Calculated properties

α-cristobalite SiO$_2$(101) at a single-silanol coverage of 4.9 groups/nm², etch step (*O)3SiCl + HF(g) + H2O(g) → (*O)3SiF + HCl(g) + H2O(g) (HF replacing Cl, with H2O as the proton's relay), 1.63 nm² supercell by HSE06-D3(BJ)//r²SCAN+rVV10 with a CCSD(T) cluster correction (remark: not checked against measurements) => energy change on co-adsorbing the two unreacted molecules (negative means bound) -1.13 eV, ΣE(isolated products) − ΣE(isolated reactants) -0.44 eV